diamond-cubic Ge [Fd-3m], Sn on Ge's site next to interstitial H, at the measured lattice, charge 0, spin 1/2, about C3v symmetry, nucleus: Ge with 3 Ge at 2.43 to 2.45 Å and 1 Sn at 2.60 Å, 2.6 Å from the atom with the most spin, mean of 3 alike by r2SCAN on HSE06 geometries (remark: this charge is never the stable one; sensitive to the k-mesh; rough, as it's sensitive to the k-mesh; the isotropic part lacks core polarization) -> ⁷³Ge isotropic HF parameter a -6.01 MHz, uniaxial part (A∥ − A_iso)/2 of the Ge-73 hyperfine tensor -1.47 MHz